Computed values

Calculations on orthorhombic Co₄ZrTaSi₄ (#65) ((001) in-plane biaxial strain of -0.8%) with DFT-r2SCAN yield an atomic volume of 12.7 Å³/atom.
Calculations on tetragonal ZrCuSiP (#129) with r2SCAN+rVV10 yield an atomic volume of 15.1 Å³/atom.